La4Ni3Ge8 [Pmm2] by r²SCAN => states at the Fermi level per eV per atom of its element (La 5d) 0.45, states at the Fermi level per eV per atom of its element (La 4f) 0.077, states at the Fermi level per eV per atom of its element (Ni 3d) 0.51, states at the Fermi level per eV per atom of its element (Ge 4s) 0.033, states at the Fermi level per eV per atom of its element (Ge 4p) 0.25
Sr2Au6Ge3 [P-62m] by r²SCAN => unscreened plasma energy of free electrons 3.84 eV, least unscreened plasma energy over polarisations 3.15 eV, lowest plasmon 12.07 eV, plasmonic quality −ε1/ε2 at 633 nm 0.32, sunlight absorbed by an opaque piece 40 %, daylight through a 10 nm film 31 %
Ca2ScNpN4 [P2/m] by r2SCAN shifted to the HSE06 gap => refractive index at 589 nm (at 31° from c) 2.61, refractive index at 589 nm (along b) 2.90, refractive index at 589 nm (at 13° from a) 2.92
BaPdAl3 [Cmcm] by r²SCAN => formation energy -0.50 eV/atom
K3PmEr2Te6 [C2/m] by r2SCAN+rVV10 => distance to the next valence band 0.00 eV
Au4Zn3 [R-3] by r²SCAN => plasma frequency 7.55 eV, rms Fermi velocity 11.9 ×10⁵ m/s, resistivity times mean free path 10.6 ×10⁻¹⁶ Ω m², lowest plasma frequency 7.26 eV, highest plasma frequency 7.69 eV, resistivity times mean free path along best axis 10.3 ×10⁻¹⁶ Ω m²
RbNaCu2F6 [Pmmm] by r2SCAN+U => mean Bader basin volume (Rb) 21.4 Å³, mean Bader basin volume (Na) 9.7 Å³, mean Bader basin volume (Cu) 8.5 Å³, mean Bader basin volume (F) 13.7 Å³
La2PdCu3P4 [P-4m2] by r²SCAN => formation energy -0.87 eV/atom